First-principles data

Within PBEsol on HSE06 geometries, the (F(O) + Ti(Hf)) complex in polar orthorhombic HfO2 [Pca21] (charge +2, spin 1/2, on the O site with 3 Hf at a mean 2.10 Å, about C1 symmetry, nucleus: Hf with 7 O at 2.11 to 2.22 Å, 2.16 Å from the atom with the most spin) (remark: hardly checked against measurements for such a metal; the electron may be partly the host's own; the isotropic part lacks core polarization) is found to have an isotropic ¹⁷⁷Hf hyperfine coupling a of -12.6 MHz and an axial ¹⁷⁷Hf hyperfine coupling b (A∥ = a + 2b) of -0.38 MHz.
The (Al(Hf) + N(O)) complex in HfZrO4 [Pc] (polar orthorhombic phase, Hf and Zr in alternate (001) planes, charge +3, spin 1/2, on the O site with 2 Hf and 1 Zr at a mean 2.11 Å, about C1 symmetry, nucleus: Hf with 7 O at 2.08 to 2.28 Å, 3.03 Å from the atom with the most spin) was studied in r2SCAN on HSE06 geometries (remark: the isotropic part lacks core polarization), where its isotropic ¹⁷⁷Hf hyperfine coupling a equals 4.37 MHz and its axial ¹⁷⁷Hf hyperfine coupling b (A∥ = a + 2b) equals 0.72 MHz.